HSE06 predicts that wurtzite Zn0.67Mg0.33O doped with Hf (2.08% of cation sites), charge-compensated by cation vacancies (2.08% of cation sites) (relaxed lattice parameters and positions (zero stress), one Zn30Mg16HfO48 SQS, no configurational averaging) (remark: not checked against measurements) has an electromechanical coupling factor kt² of 16.9 %.

LDA gives wurtzite GaN with Mg on 8.33% of the cation sites and Zr on 8.33% of the cation sites (stress-free, one quasi-random Ga40Mg4Zr4N48 cell) (remark: not checked against measurements) an electromechanical coupling factor kt² of 4.5 %.

PBEsol gives wurtzite Al0.67Sc0.33N with Ge on 6.25% of the cation sites and compensating vacancies on 2.08% of the cation sites (stress-free, one quasi-random Al28Sc16Ge3N48 cell) (remark: the same calculation in r2SCAN+rVV10 missed its lab check) an electromechanical coupling factor kt² of 24.0 %.

r2SCAN+rVV10 gives wz-AlN:Mg,Ti with 8.33% Mg and 8.33% Ti as percentages of all cation sites (film orientation (0001), +1% biaxial strain, Al40Mg4Ti4N48 simulation cell, one quasi-random structure) (remark: this method missed its lab check) an electromechanical coupling factor kt² of 13.3 %.

LDA predicts that wurtzite AlN with 16.7% Sc on the cation sublattice (film orientation (0001), -2% biaxial strain, Al40Sc8N48 simulation cell, one quasi-random structure) (remark: the same calculation in r2SCAN+rVV10 missed its lab check) has an electromechanical coupling factor kt² of 7.6 %.

LDA predicts that wz-AlN:Zn,Zr with 8.33% Zn and 8.33% Zr as percentages of all cation sites (film orientation (0001), -3% biaxial strain, Al40Zn4Zr4N48 simulation cell, one quasi-random structure) (remark: the same calculation in r2SCAN+rVV10 missed its lab check) has an electromechanical coupling factor kt² of 4.7 %.

r2SCAN+rVV10 predicts that wurtzite AlN with Sc on 16.7% of the cation sites (stress-free, one quasi-random Al40Sc8N48 cell) (remark: this method missed its lab check) has an electromechanical coupling factor kt² of 12.6 %.

r2SCAN+rVV10 predicts that wz-AlN:In,Y with 16.7% In and 16.7% Y as percentages of all cation sites (relaxed lattice parameters and positions (zero stress), one Al32In8Y8N48 SQS, no configurational averaging) (remark: this method missed its lab check) has an electromechanical coupling factor kt² of 8.7 %.

PBEsol predicts that wurtzite AlN with 4.17% Ti on the cation sublattice and 4.17% C on the anion sublattice (relaxed lattice parameters and positions (zero stress), one Al46Ti2C2N46 SQS, no configurational averaging) (remark: the same calculation in r2SCAN+rVV10 missed its lab check) has an electromechanical coupling factor kt² of 7.9 %.

PBEsol predicts that wurtzite AlN with 16.7% La on the cation sublattice (film orientation (0001), -3% biaxial strain, Al40La8N48 simulation cell, one quasi-random structure) (remark: the same calculation in r2SCAN+rVV10 missed its lab check) has an electromechanical coupling factor kt² of 2.0 %.

LDA gives wz-GaN:Mg,Mo with 12.5% Mg and 4.17% Mo as percentages of all cation sites (relaxed lattice parameters and positions (zero stress), one Ga40Mg6Mo2N48 SQS, no configurational averaging) (remark: not checked against measurements) an electromechanical coupling factor kt² of 2.9 %.

HSE06 gives wurtzite Al0.67Sc0.33N doped with Ti (6.25% of cation sites), charge-compensated by cation vacancies (2.08% of cation sites) (relaxed lattice parameters and positions (zero stress), one Al28Sc16Ti3N48 SQS, no configurational averaging) (remark: the same calculation in r2SCAN+rVV10 missed its lab check) an electromechanical coupling factor kt² of 26.8 %.

LDA gives wurtzite AlN with 4.17% In on the cation sublattice (relaxed lattice parameters and positions (zero stress), one Al46In2N48 SQS, no configurational averaging) (remark: the same calculation in r2SCAN+rVV10 missed its lab check) an electromechanical coupling factor kt² of 7.4 %.

LDA gives wurtzite ZnO doped with Si (4.17% of cation sites), charge-compensated by cation vacancies (4.17% of cation sites) (relaxed lattice parameters and positions (zero stress), one Zn44Si2O48 SQS, no configurational averaging) (remark: not checked against measurements) an electromechanical coupling factor kt² of 7.3 %.

r2SCAN predicts that wurtzite ZnS with 8.33% Mg on the cation sublattice (relaxed lattice parameters and positions (zero stress), one Zn44Mg4S48 SQS, no configurational averaging) (remark: not checked against measurements) has an electromechanical coupling factor kt² of 0.4 %.

r2SCAN+rVV10 gives wurtzite GaN with 25% Nd on the cation sublattice (relaxed lattice parameters and positions (zero stress), one Ga36Nd12N48 SQS, no configurational averaging) (remark: not checked against measurements) an electromechanical coupling factor kt² of 3.7 %.

r2SCAN gives wurtzite GaN with 8.33% Lu on the cation sublattice (film orientation (0001), 0% biaxial strain, Ga44Lu4N48 simulation cell, one quasi-random structure) (remark: not checked against measurements) an electromechanical coupling factor kt² of 2.7 %.

r2SCAN+rVV10 predicts that wurtzite GaN with 45.8% Sc on the cation sublattice (relaxed lattice parameters and positions (zero stress), one Ga26Sc22N48 SQS, no configurational averaging) (remark: not checked against measurements) has an electromechanical coupling factor kt² of 18.0 %.

HSE06 gives wurtzite AlN with Zn on 4.17% of the cation sites and Ti on 4.17% of the cation sites (stress-free, one quasi-random Al44Zn2Ti2N48 cell) (remark: the same calculation in r2SCAN+rVV10 missed its lab check) an electromechanical coupling factor kt² of 7.2 %.

PBEsol predicts that wurtzite GaN with In on 16.7% of the cation sites ((0001) film at +3% biaxial strain, one quasi-random Ga40In8N48 cell) (remark: not checked against measurements) has an electromechanical coupling factor kt² of 4.5 %.

PBEsol predicts that wurtzite ZnO with 33.3% Mg on the cation sublattice (film orientation (0001), +1% biaxial strain, Zn32Mg16O48 simulation cell, one quasi-random structure) (remark: not checked against measurements) has an electromechanical coupling factor kt² of 14.9 %.

r2SCAN gives wurtzite AlN with 16.7% B on the cation sublattice (relaxed lattice parameters and positions (zero stress), one Al40B8N48 SQS, no configurational averaging) (remark: the same calculation in r2SCAN+rVV10 missed its lab check) an electromechanical coupling factor kt² of 3.3 %.

r2SCAN predicts that wurtzite Ga0.75Sc0.25N with 8.33% In on the cation sublattice (relaxed lattice parameters and positions (zero stress), one Ga32Sc12In4N48 SQS, no configurational averaging) (remark: not checked against measurements) has an electromechanical coupling factor kt² of 6.7 %.

HSE06 gives wurtzite Al0.75Sc0.25N doped with Hf (6.25% of cation sites), charge-compensated by cation vacancies (2.08% of cation sites) (relaxed lattice parameters and positions (zero stress), one Al32Sc12Hf3N48 SQS, no configurational averaging) (remark: the same calculation in r2SCAN+rVV10 missed its lab check) an electromechanical coupling factor kt² of 21.4 %.

PBEsol gives wurtzite AlN with 16.7% B on the cation sublattice (film orientation (0001), +2% biaxial strain, Al40B8N48 simulation cell, one quasi-random structure) (remark: the same calculation in r2SCAN+rVV10 missed its lab check) an electromechanical coupling factor kt² of 11.0 %.

PBEsol gives wurtzite Al0.83Sc0.17N with 4.17% Lu on the cation sublattice (relaxed lattice parameters and positions (zero stress), one Al38Sc8Lu2N48 SQS, no configurational averaging) (remark: the same calculation in r2SCAN+rVV10 missed its lab check) an electromechanical coupling factor kt² of 14.1 %.

r2SCAN+rVV10 predicts that wurtzite AlN with Lu on 8.33% of the cation sites ((0001) film at +3% biaxial strain, one quasi-random Al44Lu4N48 cell) (remark: this method missed its lab check) has an electromechanical coupling factor kt² of 19.0 %.

r2SCAN+rVV10 gives wurtzite-type AlN with lanthanum on 25% of the cation sites, segregated to every second (0001) plane (fully relaxed Al36La12N48 supercell) (remark: this method missed its lab check) an electromechanical coupling factor kt² of 1.5 %.

r2SCAN gives wurtzite-type AlN with scandium on 33.3% of the cation sites, segregated to every second (0001) plane (fully relaxed Al32Sc16N48 supercell) (remark: the same calculation in r2SCAN+rVV10 missed its lab check) an electromechanical coupling factor kt² of 12.6 %.

r2SCAN predicts that wurtzite GaN with Be on 16.7% of the cation sites and Si on 16.7% of the cation sites (stress-free, one quasi-random Ga32Be8Si8N48 cell) (remark: not checked against measurements) has an electromechanical coupling factor kt² of 0.8 %.

r2SCAN+rVV10 gives wz-AlN:In,Lu with 8.33% In and 8.33% Lu as percentages of all cation sites (relaxed lattice parameters and positions (zero stress), one Al40In4Lu4N48 SQS, no configurational averaging) (remark: this method missed its lab check) an electromechanical coupling factor kt² of 7.6 %.

LDA predicts that wurtzite AlN with In on 16.7% of the cation sites and Gd on 16.7% of the cation sites (stress-free, one quasi-random Al32In8Gd8N48 cell) (remark: the same calculation in r2SCAN+rVV10 missed its lab check) has an electromechanical coupling factor kt² of 8.1 %.